orthorhombic GaAl4Sb5 (space group Imm2) was studied in TASK, where its calculated offset of the lowest direct gap above the band gap from the TASK meta-GGA equals 0.33 eV. monoclinic Ca2Ga2GeO7 (space group P21) was studied in TASK, where its calculated offset of the lowest direct gap above the band gap from the TASK meta-GGA equals 0.09 eV. trigonal BaCa2O3 (space group P-3m1) was studied in TASK, where its calculated offset of the lowest direct gap above the band gap from the TASK meta-GGA equals 0.19 eV. orthorhombic Na3CuO2 (space group Ibam) was studied in TASK, where its calculated offset of the lowest direct gap above the band gap from the TASK meta-GGA equals 0.08 eV. Within TASK, ScGa(BO3)2 (space group R-3) is found to have a calculated offset of the lowest direct gap above the band gap from the TASK meta-GGA of 0.08 eV. Within TASK, trigonal AlGeO3 (space group P-31m) is found to have a calculated offset of the lowest direct gap above the band gap from the TASK meta-GGA of 0.00 eV. Within TASK, orthorhombic Mg2TaN3 (space group Cmc21) is found to have a calculated offset of the lowest direct gap above the band gap from the TASK meta-GGA of 0.15 eV. Within TASK, ScInS3 (space group Cmc21) is found to have a calculated offset of the lowest direct gap above the band gap from the TASK meta-GGA of 0.05 eV. tetragonal Ba2Sr2As2O (space group I4/mmm) was studied in TASK, where its calculated offset of the lowest direct gap above the band gap from the TASK meta-GGA equals 0.00 eV. Within TASK, LaCuOTe (space group P4/nmm) is found to have a calculated offset of the lowest direct gap above the band gap from the TASK meta-GGA of 0.00 eV. YSc3O6 (space group Ia-3) was studied in TASK, where its calculated offset of the lowest direct gap above the band gap from the TASK meta-GGA equals 0.07 eV. HgGa4As4Se (space group R3m) was studied in TASK, where its calculated offset of the lowest direct gap above the band gap from the TASK meta-GGA equals 0.00 eV. tetragonal Zn3BeS4 (space group I-42m) was studied in TASK, where its calculated offset of the lowest direct gap above the band gap from the TASK meta-GGA equals 0.00 eV. CdBeGe2N4 (space group I-4) was studied in TASK, where its calculated offset of the lowest direct gap above the band gap from the TASK meta-GGA equals 0.00 eV. Within TASK, tetragonal Ga2SiTe (space group I-42d) is found to have a calculated offset of the lowest direct gap above the band gap from the TASK meta-GGA of 0.15 eV. Within TASK, triclinic NaCa2Ge3O8(OH) (space group P-1) is found to have a calculated offset of the lowest direct gap above the band gap from the TASK meta-GGA of 0.00 eV. Within TASK, orthorhombic Ca7SiN6 (space group Pbcn) is found to have a calculated offset of the lowest direct gap above the band gap from the TASK meta-GGA of 0.00 eV. orthorhombic ScAl3N4 (space group Amm2) was studied in TASK, where its calculated offset of the lowest direct gap above the band gap from the TASK meta-GGA equals 0.36 eV. orthorhombic Ca3VN3 (space group Cmcm) was studied in TASK, where its calculated offset of the lowest direct gap above the band gap from the TASK meta-GGA equals 0.12 eV. Within TASK, chalcopyrite CuBSe2 is found to have a calculated offset of the lowest direct gap above the band gap from the TASK meta-GGA of 0.00 eV. orthorhombic LaInO3 (space group Pnma) was studied in TASK, where its calculated offset of the lowest direct gap above the band gap from the TASK meta-GGA equals 0.00 eV. ZnGaAlTe4 (space group I-4) was studied in TASK, where its calculated offset of the lowest direct gap above the band gap from the TASK meta-GGA equals 0.21 eV. Within TASK, tetragonal ZnGaAlS4 (space group I-4) is found to have a calculated offset of the lowest direct gap above the band gap from the TASK meta-GGA of 0.29 eV. Within TASK, stannite Cu2ZnSiTe4 (space group I-42m) is found to have a calculated offset of the lowest direct gap above the band gap from the TASK meta-GGA of 0.12 eV.